First-principles data

D019 Mn3Ga (space group P63/mmc), Na substituting for Mn, 1 in 18 by r2SCAN+rVV10 (remark: not the ground state; doubtful: it includes the strain energy of another functional's geometry) -> substitution energy 1.50 eV
zinc-blende CdSe (space group No. 216), ruthenium on the cadmium site, 1 in 16 by r2SCAN+D3(BJ)-ATM -> net spin moment of the cell 2 μB, largest spin moment on one atom 1.453 μB